Computed values

formula; system; theory; remark; core-level Hf 4f7/2 binding-energy shift (relative to the substrate's own line) [eV]
amorphous HfO2 with 6.7 OH per nm²; "surface Hf atom (bonded to 6 O, and to N of the adsorbate; 1.4 Å below the adsorbate-free surface's top heavy atom) beside intact adsorbed HfCp(NMe2)3, coverage 0.84 per nm²"; HSE06 ΔSCF on r2SCAN+rVV10 geometries; "its lab check passed, but had no case like this; one small patch, and a learned potential made the glass; at best metastable, as a reacted form is lower; a bond of the surface opens; less sure for a transition metal in a compound"; 0.57